Computed values

Formula & Symmetry & Case & Method & Remark & Ionization energy [eV] \\
\hline
Ca2ZnO3 (110) surface & Cmc21 & 11.2 Å film & hybrid DFT (HSE06) & doubtful: the cells may differ in a second way, such as a distortion that only some of them made, so their differences needn't come from the stated change & 4.39 \\